1. TaW5 (#65), -1.2% [001] uniaxial strain: r²SCAN volume 16 Å³/atom